Relaxed structures from a DFT study of interstitial Be at the threading mixed (a+c) dislocation in GaN (P63mc)

They can include metastable forms and reference structures, such as a clean host or a free molecule. Learned potentials proposed many of the starting structures, and made any amorphous part.

The defect in the dipole's cell (BeGa336N336), relaxed in r2SCAN:
673
Lattice="19.2073 -19.3712 2.4399 18.9034 19.3712 -3.2153 0 0 10.3674" pbc="T T T"
N 21.723 9.214 -1.767
N 17.013 11.964 -1.808
N 23.356 11.995 -1.783
N 20.204 11.975 -1.73
N 15.699 14.797 -1.718
N 18.823 14.754 -1.614
N 21.965 14.761 -1.614
Ga 28.035 7.461 -1.526
Ga 13.719 10.118 -1.484
Ga 26.453 10.171 -1.377
N 20.661 17.538 -1.404
N 17.506 17.562 -1.399
Ga 15.307 7.275 -1.35
Ga 26.612 4.72 -1.156
Ga 24.911 7.429 -1.212
Ga 16.92 10.098 -1.23
Ga 23.308 10.16 -1.174
Ga 15.414 12.921 -1.233
Ga 24.951 12.922 -1.179
Ga 18.554 7.342 -1.125
Ga 21.758 7.39 -1.084
Ga 20.131 10.127 -1.127
Ga 18.617 12.889 -1.084
Ga 21.799 12.907 -1.069
Ga 23.497 4.658 -0.956
Ga 20.326 4.614 -0.919
Ga 17.271 15.681 -0.934
Ga 20.415 15.672 -0.904
Ga 28.606 2.072 -0.825
Ga 22.28 1.875 -0.66
Ga 25.429 1.94 -0.73
Ga 19.113 18.45 -0.683
Ga 35.332 0.955 -0.619
Ga 32.161 1.212 -0.632
Ga 19.125 1.827 -0.637
Ga 27.297 -0.761 -0.438
N 32.601 4.816 -0.407
N 7.079 4.65 -0.27
Ga 12.844 0.544 -0.127
Ga 34.164 3.76 -0.128
N 10.356 4.583 -0.096
Ga 9.881 0.849 0.038
Ga 6.734 0.92 0.05
N 8.861 7.403 -0.046
Ga 3.572 0.924 0.065
N 10.528 10.203 0.135
N 29.523 4.833 0.231
Ga 16.781 -3.796 0.302
Ga 5.444 3.703 0.272
Ga 8.654 3.673 0.343
N 12.122 7.323 0.254
N 13.731 4.404 0.431
N 27.969 7.488 0.415
Ga 7.208 6.478 0.463
N 13.743 10.152 0.49
N 31.942 -4.577 0.589
Ga 30.41 -3.408 0.646
Ga 11.927 3.581 0.573
Ga 31.188 4.204 0.626
N 15.336 7.272 0.623
N 26.405 10.193 0.567
N 12.202 -4.768 0.719
Ga 10.426 6.421 0.662
N 24.889 7.423 0.734
N 16.931 10.111 0.735
N 15.398 12.949 0.738
Ga 15.396 -6.586 0.82
N 26.586 4.694 0.787
N 18.569 7.327 0.838
N 20.124 10.133 0.83
N 23.283 10.171 0.776
N 24.902 12.954 0.77
N 10.646 -7.433 0.876
Ga 31.436 -6.398 0.926
N 17.122 4.502 0.931
Ga 29.592 6.637 0.862
N 21.759 7.376 0.869
Ga 12.086 9.204 0.913
N 18.594 12.913 0.876
N 21.764 12.932 0.885
N 33.569 -1.705 1.043
N 20.354 4.582 1.04
N 23.515 4.626 0.995
Ga 13.675 6.291 1.048
Ga 28.015 9.289 1.05
N 17.175 15.718 1.028
N 30.497 -1.41 1.116
N 28.718 2.006 1.14
N 20.353 15.708 1.052
N 7.559 -7.382 1.234
Ga 13.844 -4.055 1.177
N 25.505 1.878 1.228
Ga 15.291 9.16 1.238
Ga 13.724 12.022 1.185
Ga 12.278 -6.579 1.326
N 9.232 -4.661 1.266
N 35.352 1.008 1.34
N 32.15 1.213 1.328
N 15.999 1.645 1.346
N 19.156 1.783 1.321
N 22.324 1.837 1.298
Ga 26.496 6.538 1.295
Ga 24.881 9.254 1.337
N 19.054 18.492 1.271
Ga 33.389 -3.611 1.42
Ga 28.177 3.836 1.367
Ga 16.955 6.395 1.421
Ga 18.522 9.193 1.431
Ga 16.959 11.97 1.408
Ga 10.694 -9.234 1.488
N 6.179 -4.603 1.503
N 27.415 -0.866 1.531
Ga 23.368 6.482 1.509
Ga 21.724 9.225 1.464
Ga 20.176 11.974 1.498
Ga 23.351 11.995 1.451
Ga 15.504 14.777 1.517
N 11.2 -1.979 1.561
N 21.064 -0.96 1.632
N 24.231 -0.919 1.576
Ga 15.579 3.52 1.579
Ga 20.19 6.449 1.551
Ga 18.741 14.74 1.615
Ga 21.926 14.749 1.618
N 8.065 -1.843 1.689
N 14.753 -1.361 1.696
N 17.888 -1.052 1.707
Ga 18.798 3.653 1.737
Ga 21.987 3.7 1.75
Ga 25.126 3.735 1.652
Ga 9.17 -6.498 1.776
Ga 10.835 -3.817 1.847
N 4.912 -1.826 1.774
Ga 35.177 -0.881 1.776
Ga 32.08 -0.707 1.849
N 12.826 0.577 1.802
N 34.113 3.806 1.807
Ga 17.443 17.528 1.824
Ga 20.617 17.515 1.824
N 23.017 -3.706 1.904
N 26.262 -3.685 1.915
Ga 27.186 1.029 1.928
N 19.859 -3.746 1.995
N 3.599 0.949 2.02
N 6.76 0.948 2.004
N 9.896 0.891 1.989
Ga 23.966 0.953 2.002
N 23.066 -14.722 2.129
N 24.808 -6.461 2.133
Ga 7.779 -3.701 2.139
Ga 17.656 0.835 2.091
Ga 20.794 0.914 2.053
Ga 30.485 1.896 2.108
Ga 33.822 1.939 2.116
N 19.893 -14.725 2.193
N 23.262 -9.224 2.249
N 21.613 -6.487 2.163
N 16.762 -3.879 2.238
Ga 14.647 0.583 2.244
N 5.468 3.727 2.23
N 21.623 -11.981 2.266
N 24.823 -11.965 2.255
N 20.086 -9.25 2.346
N 26.484 -9.202 2.316
N 28.058 -6.428 2.286
Ga 4.657 -3.685 2.27
Ga 22.702 -1.835 2.34
Ga 25.874 -1.799 2.282
Ga 29.015 -1.807 2.312
N 8.684 3.709 2.306
N 16.774 -14.67 2.381
N 18.468 -11.975 2.423
N 18.467 -6.537 2.354
N 29.639 -3.743 2.371
Ga 19.539 -1.881 2.415
Ga 12.873 -1.391 2.401
Ga 9.708 -0.994 2.389
N 31.042 3.784 2.443
N 7.231 6.497 2.424
Ga 19.61 -18.454 2.541
Ga 16.38 -2.033 2.52
Ga 3.366 -0.918 2.508
Ga 6.53 -0.922 2.462
N 11.957 3.606 2.53
N 16.937 -9.254 2.604
Ga 24.664 -4.58 2.603
N 10.461 6.441 2.63
Ga 21.474 -15.683 2.73
N 15.343 -11.926 2.734
Ga 21.479 -4.62 2.657
Ga 11.56 1.709 2.72
Ga 2.046 1.848 2.746
Ga 8.385 1.828 2.735
Ga 5.215 1.858 2.723
Ga 18.334 -15.685 2.839
Ga 23.232 -7.365 2.82
N 15.338 -6.559 2.759
Ga 18.379 -4.682 2.838
Ga 27.943 -4.561 2.776
N 29.542 6.548 2.8
Ga 20.059 -12.922 2.937
Ga 23.22 -12.904 2.854
Ga 21.692 -10.152 2.928
Ga 24.87 -10.12 2.906
Ga 20.082 -7.41 2.931
Ga 26.437 -7.326 2.863
N 31.378 -6.378 2.872
Ga 32.685 4.659 2.855
N 12.115 9.208 2.888
N 13.788 -9.237 2.998
N 13.725 -3.776 2.995
Ga 7.098 4.624 2.953
N 13.731 6.304 3.026
N 27.971 9.251 2.99
Ga 18.548 -10.167 3.106
Ga 28.083 -10.106 3.053
Ga 10.358 4.543 3.117
Ga 16.936 -12.896 3.167
N 12.205 -11.889 3.185
Ga 16.966 -7.438 3.22
Ga 29.684 -7.288 3.192
N 26.446 6.493 3.239
Ga 8.848 7.394 3.171
N 15.313 9.174 3.208
N 13.722 12.077 3.155
N 12.215 -6.523 3.265
Ga 15.314 -4.72 3.317
N 33.177 -3.557 3.348
N 28.091 3.747 3.311
N 24.855 9.237 3.283
Ga 15.417 -10.135 3.434
N 10.637 -9.201 3.429
N 16.977 6.382 3.386
N 18.533 9.194 3.392
N 21.717 9.217 3.417
Ga 10.488 10.213 3.356
N 16.972 11.992 3.375
N 23.349 11.998 3.401
Ga 31.387 -4.47 3.458
N 15.53 3.525 3.522
Ga 29.663 4.774 3.501
N 20.179 6.429 3.507
N 23.335 6.455 3.459
Ga 12.077 7.31 3.463
N 20.186 11.984 3.455
N 15.495 14.836 3.48
Ga 13.847 -12.772 3.578
N 25.055 3.695 3.596
N 18.753 14.766 3.574
N 21.941 14.764 3.571
Ga 13.84 -7.44 3.659
N 9.108 -6.457 3.72
N 35.109 -0.831 3.731
N 18.757 3.624 3.695
N 21.934 3.661 3.703
Ga 13.759 4.426 3.662
Ga 28.033 7.46 3.661
Ga 13.682 10.167 3.698
N 10.737 -3.734 3.782
N 32.06 -0.613 3.785
Ga 15.297 7.293 3.833
Ga 26.451 10.17 3.807
N 20.64 17.539 3.779
N 17.459 17.569 3.781
Ga 12.267 -10.097 3.855
N 27.051 1.008 3.871
N 30.287 1.37 3.928
Ga 12.351 -4.722 3.966
N 17.603 0.792 4.04
N 20.729 0.864 4.005
N 23.878 0.905 3.955
Ga 26.605 4.722 4.031
Ga 24.909 7.43 3.972
Ga 16.904 10.116 3.952
Ga 23.304 10.162 4.01
Ga 15.36 12.941 3.96
Ga 24.946 12.922 4.005
Ga 10.711 -7.409 4.121
N 7.708 -3.651 4.085
N 33.826 2.058 4.065
Ga 17.075 4.557 4.143
Ga 18.548 7.35 4.058
Ga 21.755 7.392 4.099
Ga 20.123 10.133 4.057
Ga 18.592 12.896 4.102
Ga 21.788 12.909 4.116
N 4.595 -3.645 4.221
N 25.767 -1.846 4.229
N 28.895 -1.727 4.241
N 14.607 0.553 4.177
Ga 23.494 4.657 4.225
Ga 17.177 15.694 4.242
N 22.622 -1.89 4.291
Ga 33.461 -1.769 4.253
N 12.817 -1.32 4.336
N 9.647 -0.943 4.348
Ga 20.323 4.615 4.263
Ga 20.381 15.674 4.278
N 19.475 -1.939 4.368
N 6.469 -0.875 4.417
Ga 25.422 1.931 4.44
Ga 28.563 2.08 4.363
N 19.633 -18.421 4.497
Ga 7.581 -7.378 4.476
Ga 9.259 -4.685 4.51
N 16.371 -2.115 4.47
N 3.308 -0.876 4.462
Ga 19.122 1.827 4.545
Ga 22.276 1.871 4.522
Ga 19.09 18.449 4.499
N 21.406 -4.67 4.607
N 24.585 -4.629 4.556
Ga 30.283 -0.525 4.596
Ga 35.337 0.953 4.568
Ga 32.214 1.198 4.577
Ga 15.974 1.721 4.568
N 21.489 -15.66 4.684
Ga 6.165 -4.616 4.741
N 27.847 -4.566 4.734
Ga 27.266 -0.767 4.72
N 11.496 1.793 4.678
N 1.997 1.889 4.699
N 5.17 1.899 4.678
N 8.345 1.876 4.691
N 18.331 -15.654 4.789
N 23.226 -12.89 4.809
N 23.199 -7.39 4.776
N 26.424 -7.351 4.833
N 18.29 -4.747 4.782
Ga 11.146 -2.066 4.795
Ga 24.172 -0.883 4.803
N 32.547 4.754 4.784
N 20.045 -12.909 4.887
N 21.672 -10.155 4.879
N 24.871 -10.122 4.865
N 20.028 -7.438 4.879
Ga 8.03 -1.875 4.916
Ga 14.723 -1.28 4.933
Ga 17.862 -0.992 4.928
Ga 21.025 -0.923 4.858
N 7.08 4.652 4.915
N 28.108 -10.101 5.022
Ga 4.877 -1.847 5.003
N 16.892 -12.888 5.11
N 18.505 -10.176 5.051
Ga 22.969 -3.678 5.124
Ga 26.139 -3.623 5.113
Ga 12.844 0.545 5.056
Ga 34.155 3.753 5.062
N 10.355 4.587 5.089
N 8.864 7.414 5.14
N 16.889 -7.48 5.163
N 29.714 -7.28 5.171
Ga 19.835 -3.71 5.227
Ga 9.881 0.85 5.221
Ga 3.572 0.925 5.249
Ga 6.734 0.921 5.234
Ga 18.089 -17.518 5.254
N 15.189 -4.816 5.254
N 10.534 10.243 5.331
Ga 19.944 -14.762 5.428
Ga 23.101 -14.748 5.359
N 15.349 -10.174 5.375
Ga 21.606 -6.464 5.396
Ga 24.782 -6.428 5.363
N 31.262 -4.364 5.419
Ga 29.396 -3.571 5.428
N 29.551 4.803 5.431
N 12.121 7.334 5.438
N 13.751 -12.871 5.518
Ga 21.652 -11.993 5.499
Ga 24.832 -11.973 5.481
Ga 23.265 -9.215 5.478
Ga 26.463 -9.189 5.539
Ga 28 -6.406 5.517
Ga 16.778 -3.798 5.486
Ga 5.444 3.704 5.456
Ga 8.654 3.675 5.527
Ga 16.837 -14.738 5.616
Ga 20.108 -9.245 5.582
N 13.761 -7.482 5.599
Ga 18.484 -6.513 5.595
N 13.729 4.409 5.613
Ga 7.211 6.483 5.648
N 27.978 7.478 5.599
Ga 18.513 -12.001 5.662
N 13.736 10.176 5.665
N 12.203 -10.139 5.794
Ga 16.977 -9.274 5.848
Ga 11.927 3.584 5.757
Ga 10.427 6.426 5.847
N 15.331 7.281 5.804
N 26.408 10.19 5.751
N 12.2 -4.769 5.903
Ga 31.175 4.059 5.889
N 24.888 7.426 5.917
N 16.93 10.116 5.916
N 15.41 12.96 5.924
Ga 15.394 -11.986 5.982
Ga 15.393 -6.587 6.005
Ga 31.28 -6.248 6.03
N 26.582 4.704 5.971
Ga 29.603 6.614 6.048
N 18.565 7.33 6.02
N 20.123 10.135 6.013
N 23.283 10.172 5.959
N 24.904 12.952 5.953
N 10.645 -7.434 6.06
N 17.116 4.506 6.113
N 21.755 7.381 6.052
Ga 12.086 9.219 6.099
N 18.597 12.915 6.06
N 21.766 12.932 6.069
Ga 13.843 -9.27 6.243
N 33.469 -1.68 6.213
N 20.347 4.586 6.222
N 23.499 4.64 6.174
Ga 13.673 6.296 6.232
Ga 28.019 9.282 6.233
N 17.191 15.729 6.195
N 20.358 15.709 6.231
N 28.621 2.023 6.303
Ga 13.726 12.049 6.346
Ga 12.272 -11.931 6.428
N 7.556 -7.382 6.418
N 9.229 -4.662 6.45
Ga 13.842 -4.056 6.362
N 25.438 1.92 6.396
Ga 15.289 9.169 6.417
Ga 12.277 -6.58 6.51
Ga 33.11 -3.559 6.544
N 30.276 -0.495 6.509
N 35.344 1.019 6.529
N 32.226 1.333 6.5
N 15.993 1.647 6.529
N 19.144 1.786 6.503
N 22.297 1.847 6.478
Ga 26.497 6.544 6.48
Ga 24.882 9.256 6.521
N 19.062 18.495 6.452
N 27.187 -0.729 6.637
Ga 28.177 3.848 6.562
Ga 16.952 6.398 6.603
Ga 18.521 9.195 6.614
Ga 21.722 9.228 6.647
Ga 16.965 11.97 6.595
Ga 23.353 11.995 6.635
Ga 10.694 -9.235 6.673
N 6.17 -4.602 6.688
N 11.197 -1.98 6.745
Ga 20.186 6.452 6.734
Ga 23.363 6.491 6.693
Ga 20.178 11.975 6.682
Ga 15.533 14.789 6.686
N 21.035 -0.956 6.813
N 24.165 -0.901 6.755
Ga 15.577 3.522 6.763
Ga 25.106 3.763 6.835
Ga 18.75 14.743 6.794
Ga 21.93 14.749 6.8
N 8.06 -1.843 6.873
N 14.747 -1.363 6.878
N 17.875 -1.052 6.89
Ga 18.792 3.656 6.92
Ga 21.977 3.707 6.933
Ga 9.168 -6.499 6.96
Ga 10.832 -3.817 7.031
N 4.903 -1.826 6.958
Ga 35.136 -0.87 6.958
Ga 32.087 -0.61 7.04
N 12.822 0.576 6.986
N 34.133 3.85 6.996
Ga 17.457 17.53 7.008
Ga 20.622 17.516 7.006
N 22.95 -3.703 7.08
N 26.043 -3.639 7.052
Ga 27.077 1.11 7.122
N 18.04 -17.468 7.208
N 19.833 -3.747 7.178
N 3.595 0.948 7.204
N 6.757 0.948 7.188
N 9.893 0.891 7.173
Ga 20.776 0.917 7.236
Ga 23.927 0.969 7.184
Ga 30.335 1.451 7.164
N 23.065 -14.722 7.314
N 21.602 -6.491 7.349
N 24.793 -6.456 7.325
Ga 7.773 -3.702 7.323
N 29.059 -3.383 7.273
Ga 28.837 -1.468 7.268
Ga 17.648 0.836 7.275
Ga 33.835 1.996 7.324
N 19.89 -14.727 7.377
N 24.822 -11.966 7.44
N 23.259 -9.229 7.432
N 16.75 -3.881 7.422
Ga 14.644 0.583 7.428
N 5.469 3.729 7.414
N 21.621 -11.984 7.45
N 20.081 -9.255 7.529
N 26.478 -9.199 7.503
N 18.46 -6.543 7.539
N 28.029 -6.422 7.473
Ga 4.644 -3.685 7.453
Ga 22.66 -1.832 7.523
Ga 25.792 -1.76 7.482
N 8.684 3.71 7.49
N 16.762 -14.677 7.56
N 18.461 -11.981 7.606
Ga 19.521 -1.881 7.599
Ga 12.869 -1.39 7.585
Ga 9.705 -0.995 7.572
Ga 6.525 -0.922 7.645
N 7.235 6.503 7.608
Ga 19.61 -18.455 7.725
Ga 16.372 -2.034 7.704
Ga 3.355 -0.918 7.691
N 11.956 3.606 7.713
N 31.06 3.77 7.709
N 16.928 -9.265 7.789
Ga 21.441 -4.624 7.845
Ga 24.557 -4.578 7.808
Ga 27.631 -4.549 7.786
N 10.462 6.442 7.813
Ga 21.472 -15.684 7.915
N 15.325 -11.949 7.921
N 15.334 -6.563 7.943
Ga 11.558 1.709 7.904
Ga 2.044 1.848 7.929
Ga 8.383 1.828 7.918
Ga 5.213 1.859 7.906
Ga 18.329 -15.686 8.022
Ga 23.219 -12.904 8.039
Ga 23.221 -7.373 8.005
N 31.391 -6.233 8.034
Ga 18.363 -4.687 8.023
Ga 32.674 4.691 8.028
N 29.541 6.556 7.983
Ga 20.055 -12.924 8.121
Ga 21.689 -10.155 8.112
Ga 24.868 -10.122 8.094
Ga 20.075 -7.416 8.116
Ga 26.424 -7.333 8.076
Ga 7.099 4.628 8.136
N 12.124 9.206 8.072
Ga 28.09 -10.088 8.238
N 13.784 -9.242 8.182
N 13.721 -3.778 8.18
N 13.733 6.3 8.21
N 27.971 9.252 8.173
Ga 18.544 -10.172 8.29
Ga 10.357 4.543 8.3
N 13.819 11.982 8.317
Ga 16.929 -12.901 8.351
N 12.201 -11.897 8.366
Ga 16.96 -7.446 8.404
Ga 29.713 -7.219 8.38
N 12.214 -6.525 8.449
N 26.448 6.494 8.423
Ga 8.852 7.403 8.354
N 15.339 9.141 8.388
Ga 15.308 -4.724 8.502
N 33.193 -3.543 8.506
N 28.093 3.744 8.501
N 24.858 9.236 8.467
Ga 10.498 10.233 8.529
Ga 15.408 -10.151 8.617
N 10.638 -9.205 8.613
N 16.986 6.371 8.569
N 23.337 6.456 8.643
Ga 12.077 7.307 8.646
N 18.546 9.182 8.575
N 15.531 3.523 8.707
Ga 29.677 4.762 8.654
N 20.184 6.425 8.691
Ga 13.821 -12.816 8.757
Ga 13.837 -7.446 8.843
N 25.055 3.704 8.782
Ga 13.759 4.423 8.846
N 9.109 -6.459 8.903
N 35.13 -0.825 8.908
N 18.76 3.621 8.879
N 21.936 3.663 8.887
Ga 12.266 -10.107 9.04
Ga 31.5 -4.421 8.993
N 10.736 -3.734 8.965
Be 29.107 -3.243 9.022
N 32.113 -0.609 8.96
Ga 12.349 -4.724 9.149
N 23.882 0.918 9.142
N 27.053 1.038 9.087
N 30.283 1.299 9.111
N 28.811 -1.571 9.167
N 17.605 0.793 9.225
N 20.732 0.868 9.191
Ga 10.711 -7.413 9.304
N 7.709 -3.652 9.268
N 33.81 2.065 9.281
Ga 17.08 4.551 9.328
N 4.598 -3.645 9.403
N 25.774 -1.811 9.44
N 14.608 0.553 9.36
N 22.626 -1.882 9.478
Ga 33.497 -1.759 9.453
N 12.818 -1.321 9.52
N 9.648 -0.943 9.531
N 19.478 -1.936 9.554
N 3.311 -0.876 9.644
N 6.471 -0.875 9.6
N 19.629 -18.422 9.681
Ga 7.582 -7.381 9.659
Ga 9.26 -4.686 9.694
N 27.872 -4.419 9.737
N 16.373 -2.113 9.654
Ga 30.314 -0.647 9.717
N 21.414 -4.662 9.796
N 24.602 -4.599 9.767
Ga 15.975 1.72 9.752
N 21.491 -15.659 9.868
Ga 6.166 -4.617 9.923
N 11.497 1.791 9.861
N 1.997 1.89 9.883
N 5.17 1.898 9.861
N 8.345 1.875 9.875
N 18.335 -15.65 9.972
N 23.232 -12.884 9.993
N 23.215 -7.381 9.959
N 26.475 -7.297 10.035
N 18.295 -4.743 9.967
Ga 11.147 -2.067 9.979
Ga 21.029 -0.92 10.043
Ga 24.176 -0.872 9.989
N 20.051 -12.905 10.071
N 21.68 -10.15 10.063
N 24.888 -10.103 10.052
N 20.036 -7.433 10.063
Ga 8.032 -1.876 10.1
Ga 14.724 -1.279 10.117
Ga 17.864 -0.991 10.113
N 18.512 -10.168 10.234
N 28.121 -10.086 10.204
Ga 4.88 -1.847 10.186
N 16.904 -12.872 10.293
N 16.895 -7.474 10.346
Ga 22.981 -3.667 10.317
Ga 26.21 -3.61 10.299
Ga 18.087 -17.515 10.437
N 29.777 -7.226 10.359
N 15.193 -4.814 10.439
Ga 19.841 -3.707 10.413
Ga 23.104 -14.745 10.542
Ga 24.802 -6.412 10.543
Ga 19.948 -14.759 10.611
N 15.356 -10.162 10.557
Ga 21.616 -6.459 10.579
N 13.762 -12.84 10.695
Ga 21.657 -11.989 10.683
Ga 24.84 -11.961 10.665
Ga 23.274 -9.207 10.663
Ga 26.486 -9.154 10.724
Ga 28.07 -6.242 10.662
Ga 16.852 -14.718 10.804
Ga 18.522 -11.992 10.845
Ga 20.115 -9.24 10.766
N 13.764 -7.479 10.783
Ga 18.489 -6.51 10.778
N 12.204 -10.134 10.979
Ga 16.983 -9.268 11.03
Ga 15.401 -11.972 11.159
Ga 13.845 -9.267 11.425
Ga 12.273 -11.928 11.608
N 18.038 -17.464 12.392
